Task: estimate the DFT (r2SCAN) result for Cs₂SbF₅ (I4mm, No. 107).
Answer: crystal density 4.19 g/cm^3 and cohesive energy (E_coh) 3.83 eV atom⁻¹

Task: estimate the DFT (r2SCAN) result for V₂NH (I4₁/amd, No. 141).
Answer: crystal density 6.04 g/cm^3, formation energy with respect to competing phases 3 meV/atom, cohesive energy (E_coh) 4.97 eV atom⁻¹ and total density of states (TDOS) at EF 0.38 per eV per atom